DFT results

According to DFT (PBEsol), trigonal Cd6S5Se (P3m1, no. 156) has a lattice constant a of 4.158 Å, a lattice constant c of 20.32 Å, a density of 4.986 g/cm³ and a mean distance to the nearest neighbour of 2.536 Å.

At the r2SCAN+D3(BJ) level, monoclinic ZrSn2S6 (C2/m, no. 12) (-0.75% (001) biaxial strain) shows a lattice constant a of 18.99 Å, a lattice constant b of 3.630 Å, a lattice constant c of 5.955 Å, a density of 4.216 g/cm³, a mean distance to the nearest neighbour of 2.552 Å and a shortest distance from S to its first shell of neighbours of 2.549 Å.

At the DFT (PBEsol) level, orthorhombic ordered In0.5Ga0.5Se0.75Te0.25 (Fmm2, no. 42) shows a lattice constant a of 6.373 Å, a lattice constant b of 11.41 Å, a lattice constant c of 11.26 Å, a density of 5.954 g/cm³, a mean distance to the nearest neighbour of 2.659 Å and a shortest distance from Te to its first shell of neighbours of 2.638 Å.

According to DFT (PBEsol), rhombohedral CaZrPd4Bi2 (R-3m, no. 166) (pressure: 8 GPa) has a lattice constant a of 4.682 Å, a lattice constant c of 23.13 Å, a density of 11.06 g/cm³, a mean distance to the nearest neighbour of 2.762 Å, a shortest distance from Zr to its first shell of neighbours of 2.669 Å and a longest distance from Zr to its first shell of neighbours of 2.811 Å.

According to rev-vdW-DF2, beta-stannous selenide has a lattice constant a of 4.261 Å, a lattice constant b of 11.78 Å, a lattice constant c of 4.279 Å, a density of 6.114 g/cm³, a mean distance to the nearest neighbour of 2.742 Å and a shortest distance from Se to its first shell of neighbours of 2.742 Å. Measurements on SnSe (orthorhombic, Pnma) find a density of 6.18 g/cm³.

According to DFT (PBE), ScCr4Sb2 (P42nm) has a lattice constant a of 7.335 Å and a lattice constant c of 4.369 Å.

According to DFT (PBEsol), Ba2TaSnO6 (P4/mmm) (+4.5% biaxial strain in the (001) plane) has a lattice constant a of 4.288 Å, a lattice constant c of 16.29 Å, a density of 7.433 g/cm³, a mean distance to the nearest neighbour of 2.233 Å, a shortest distance from O to its first shell of neighbours of 1.922 Å and a longest distance from O to its first shell of neighbours of 2.159 Å.

At the DFT (PBEsol) level, orthorhombic Y3InN4 (Cmmm, no. 65) shows a lattice constant a of 6.731 Å, a lattice constant b of 9.690 Å, a lattice constant c of 3.411 Å, a density of 6.531 g/cm³ and a mean distance to the nearest neighbour of 2.382 Å.

At the DFT (PBEsol) level, tetragonal PbSiGe2 (P-4m2, no. 115) (-2% uniaxial strain parallel to [110]) shows a lattice constant a of 4.124 Å, a lattice constant c of 24.18 Å, a density of 6.150 g/cm³, a mean distance to the nearest neighbour of 2.515 Å, a shortest distance from Ge to its first shell of neighbours of 2.440 Å and a longest distance from Ge to its first shell of neighbours of 2.687 Å.

At the DFT (PBE) level, Ag5InSn2 (Pmm2) (at 2 GPa) shows a lattice constant a of 4.850 Å, a lattice constant b of 6.280 Å, a lattice constant c of 5.254 Å, a density of 9.251 g/cm³, a mean distance to the nearest neighbour of 2.974 Å and a shortest distance from In to its first shell of neighbours of 2.968 Å.

According to PBE+U, orthorhombic EuB2C (Pbam, no. 55) has a lattice constant a of 6.804 Å, a lattice constant b of 6.826 Å and a lattice constant c of 4.154 Å.

According to DFT (PBE), orthorhombic Y2MnC4 (Ibam, no. 72) has a lattice constant a of 7.561 Å, a lattice constant b of 9.598 Å and a lattice constant c of 5.046 Å.

At the DFT (PBEsol) level, cubic TaMo3 (Pm-3n, no. 223) shows a lattice constant a of 5.059 Å, a density of 12.02 g/cm³ and a mean distance to the nearest neighbour of 2.604 Å.

According to DFT (PBE), monoclinic Ge2Bi2Te5 (Cm, no. 8) has a lattice constant a of 13.83 Å, a lattice constant b of 6.197 Å, a lattice constant c of 9.761 Å, a density of 6.608 g/cm³, a mean distance to the nearest neighbour of 2.877 Å and a β of the conventional cell of 133.8 °. Experimentally, Ge2Bi2Te5 (trigonal, P-3m1) has a density of 7.244 g/cm³ (from X-ray cell).

According to DFT (PBE), orthorhombic ordered In0.6Ga0.4P0.6As0.4 (Imm2, no. 44) has a lattice constant a of 4.138 Å, a lattice constant b of 4.148 Å, a lattice constant c of 29.48 Å, a density of 4.770 g/cm³ and a mean distance to the nearest neighbour of 2.524 Å.

At the DFT (PBEsol) level, Hf2CN (R-3m) (-3% biaxial strain in the (0001) plane) shows a lattice constant a of 3.122 Å, a lattice constant c of 16.07 Å, a density of 14.06 g/cm³, a mean distance to the nearest neighbour of 2.240 Å, a shortest distance from N to its first shell of neighbours of 2.257 Å and a longest distance from N to its first shell of neighbours of 2.257 Å.